Simulation summary

1. Ag2HgSnS2Se2 (Amm2): r2SCAN+D3(BJ) (remark: doubtful: it includes the strain energy of another functional's geometry) E_f -0.3 eV/atom
2. monoclinic Ga2Al2NP3 (#8), +2% biaxial strain in the (100) plane, other dimensions held: TPSS hole conductivity effective mass (directional harmonic mean) 0.266 m_e
3. orthorhombic Mn2Fe5Pd (#44): MACE-MPA-0 (machine-learned potential) (remark: not the ground state) G_Hill 60.99 GPa, Young's modulus (Voigt–Reuss–Hill average) 157.8 GPa, Hill-averaged Poisson ratio 0.294, v_L (polycrystal) 4.881 km s⁻¹, polycrystalline shear wave velocity 2.639 km s⁻¹, Debye temperature Θ_D from the average sound velocity 385.7 K
4. ZrTa2SnSe8 (P2/m), -1% uniaxial strain along [010]: rev-vdW-DF2 volume per atom 24 Å³ per atom
5. MoRu3Ni2 (Amm2), +1% uniaxial strain along [100]: rev-vdW-DF2 volume per atom 13 Å³ per atom
6. SnSe, sheet, +6% biaxial strain in its plane: DFT-PBEsol wavenumber of the lowest-lying optical phonon at the Brillouin zone centre (negative if imaginary) 45.87 cm-1
7. MgBeZn4Se6 (P3m1): DFT-PBEsol effective mass of electrons 0.12 m_e
8. hexagonal Ba5Mg6 (#187): DFT-HSE06 volume per atom 41 Å³ per atom
9. tetragonal W6CoMn2Ni3 (#99): DFT-r2SCAN electronic density of states near the Fermi level (within about 0.4 eV) 0.759 states/eV per atom, spin polarization P close to the Fermi level -7.94 %, maximum atom-resolved spin moment 2.381 μB
10. monoclinic ZrPdGe4 (#10): PET-OMat-S (machine-learned potential) wavenumber of the lowest-lying optical phonon at the Brillouin zone centre (negative if imaginary) -38.03 cm-1
11. trigonal YLuIn2O6 (#164): DFT-HSE06 theoretical band gap 3.5 eV
12. trigonal Ga4Al2PSb5 (#156): MS2 (remark: doubtful: the gap is so narrow that the bands may be inverted) effective mass of electrons 0.15 m_e